Computed values

PBEsol on r2SCAN geometries gives Ru_i in amorphous LaAlO3 (charge +1, Fermi level at the gap centre, ⟨lowest-energy site⟩ averaged over the simulation cells) (remark: not checked against measurements; a learned potential made the glass) a solution energy relative to bulk Ru of 3.12 eV and a solution energy relative to an isolated Ru atom of -4.65 eV. r2SCAN+rVV10 predicts that w-AlN:In with In at 8.33% of cation sites ((0001) film, in-plane biaxial strain -2%, a single quasi-random Al44In4N48 configuration) has a mass density ρ of 3.846 g/cc, an effective polar phonon frequency perpendicular to the c axis of 686 1/cm and an ω_eff,∥ of the polar phonons (∥ c) of 630 1/cm. binary-encounter-Bethe (BEB) theory on Hartree-Fock orbitals with an ωB97M-V threshold gives gaseous Si(NH3) (name: amminesilicon) (remark: not checked against measurements) a σ_ion (total, electron impact, 8 eV) of 1.21 Å², a σ_ion (total, electron impact, 10 eV) of 2.50 Å², a σ_ion (total, electron impact, 12 eV) of 3.65 Å², a σ_ion (total, electron impact, 15 eV) of 4.98 Å², a σ_ion (total, electron impact, 20 eV) of 6.41 Å² and a σ_ion (total, electron impact, 30 eV) of 8.06 Å². HSE06 on r2SCAN geometries predicts that an In atom (neighbours O at 2.05, 2.07, 2.07 and 2.11 Å; nearest metal Zn at 2.94 Å; 3.15 Å from the defect) at interstitial H (charge 0; as H on metal; nearest metals Zn at 1.8 Å, Ga at 2.7 Å, Zn at 2.9 Å, In at 2.9 Å and In at 3.2 Å) in amorphous In-Ga-Zn oxide (In:Ga:Zn = 1:1:2) (remark: a learned potential made the glass; the structure isn't a minimum in HSE06; this method's Ga and In couplings were 30 to 70% too small in two measured radicals; the isotropic part lacks core polarization; this form is never the stable one in HSE06) has a ¹¹⁵In isotropic hyperfine coupling constant of -25.2 MHz, an A_min(¹¹⁵In) (hyperfine principal value of smallest magnitude) of -24.4 MHz, a principal hyperfine parameter A_ii of ¹¹⁵In (second largest in magnitude) of -24.9 MHz and a ¹¹⁵In A-tensor principal value (largest by absolute value) of -26.3 MHz.